crystal  space group  case  theory  remark  oxygen-17 hyperfine interaction tensor eigenvalue closest to zero [MHz]  ¹⁷O principal hyperfine coupling constant (middle by magnitude) [MHz]  largest-magnitude principal value of the ¹⁷O hyperfine tensor [MHz]  core contribution to the ¹⁷O Fermi contact term [MHz]
ferroelectric orthorhombic HfO2  -  Y at the Hf position adjacent to an O-site vacancy, charge +2, spin 1/2, on the O site with 3 Hf at a mean 2.10 Å, about C1 symmetry, nucleus: O with 2 Hf at 2.11 to 2.13 Å, 1 O at 2.30 Å and 1 Y at 2.34 Å, with the most spin  HSE06  the electron may be partly the host's own  34.4  35.8  -240  78.5
argutite (GeO2)  -  Ga at the Ge position adjacent to Ga at the Ge position, charge 0, spin 1, about Cs symmetry, nucleus: O with 3 Ge at 1.89 to 1.90 Å, 4.9 Å from the atom with the most spin, mean of 2 alike  HSE06  -  0.54  0.83  -8.02  2.27
MgO  -  Ga at the Mg position adjacent to a Mg-site vacancy, charge +1, spin 1, about C2v symmetry, nucleus: O with 6 Mg at 2.08 to 2.14 Å, 2.95 Å from the atom with the most spin, mean of 4 alike  HSE06  -  1.37  1.38  -5.70  1.87
α-Al2O3  -  C at the Al position adjacent to Mg at the Al position, charge +2, spin 1, about C1 symmetry, nucleus: O with 4 Al at 1.88 to 2.05 Å, 4.47 Å from the atom with the most spin  HSE06  -  1.52  1.73  -46.1  13.3
monoclinic ZrO2  -  Pt at the Zr position, charge -3, spin 1/2, about C1 symmetry, nucleus: O with 3 Zr at 2.10 to 2.19 Å and 1 Pt at 2.33 Å, 2.33 Å from the atom with the most spin  HSE06  this charge is never the stable one  -62.6  -63.1  -134  19.4
cubic Y2O3  Ia-3, cubic  Zr at the Y position, charge 0, spin 1/2, on the Y site with 6 O at a mean 2.28 Å, about C3 symmetry, nucleus: O with 1 Zr at 2.17 Å and 3 Y at 2.26 to 2.32 Å, 2.17 Å from the atom with the most spin, mean of 3 alike  HSE06  -  -2.83  -2.95  -13.8  1.86
InGaZnO4  P2/m, monoclinic  Li at the Zn position adjacent to Zn on the Ga site, Ga and Zn ordered in rows, charge +1, spin 3/2, about C1 symmetry, nucleus: O with 1 Ga at 1.92 Å, 1 Li at 2.00 Å and 1 Zn at 2.05 Å, 3.34 Å from the atom with the most spin  HSE06  -  24.6  25.1  -100  35.8
HfZrO4  Pc, monoclinic  La at the Hf position adjacent to an O-site vacancy, polar orthorhombic phase, Hf and Zr in alternate (001) planes, charge -2, spin 1/2, on the O site with 2 Hf and 1 Zr at a mean 2.11 Å, about C1 symmetry, nucleus: O with 2 Zr at 2.04 to 2.12 Å and 1 Hf at 2.07 Å, 6.22 Å from the atom with the most spin  HSE06  -  -3.70  -4.21  -12.5  1.63
α-quartz SiO2  -  Ge at the Si position adjacent to a Cu interstitial, charge +2, spin 1/2, about C1 symmetry, nucleus: O with 2 Si at 1.65 to 1.67 Å and 1 Cu at 2.24 Å, 2.24 Å from the atom with the most spin  HSE06  -  -13.2  -13.3  -33.2  4.75
ZnO  -  Cu at the Zn position adjacent to S at the O position, charge +2, spin 1/2, about C1 symmetry, nucleus: O with 4 Zn at 1.94 to 1.98 Å, 4.84 Å from the atom with the most spin  HSE06  -  -1.65  -1.72  -7.47  1.53
monoclinic Ga2O3  -  Mg at the Ga position adjacent to Si at the Ga position, charge +1, spin 1/2, on the Ga site with 4 O at a mean 1.84 Å and the Ga site with 6 O at a mean 2.00 Å, about C1 symmetry, nucleus: O with 3 Ga at 1.85 to 1.94 Å, 2.72 Å from the atom with the most spin  HSE06  -  -0.54  -0.82  -24.9  6.47
bixbyite In2O3  -  Tc at the In position, charge +2, spin 1, on the In site with 6 O at a mean 2.19 Å, about C2 symmetry, nucleus: O with 1 Tc at 1.90 Å and 3 In at 2.33 to 2.37 Å, 1.9 Å from the atom with the most spin, mean of 2 alike  HSE06  -  0.02  8.38  -13.7  2.74
hafnon (HfSiO4)  -  Si on the Hf site adjacent to Si on the Hf site, charge +3, spin 3/2, about C1 symmetry, nucleus: O with 1 Si at 1.68 Å and 1 Hf at 2.18 Å, 2.82 Å from the atom with the most spin  HSE06  -  23.6  24.2  -101  35.1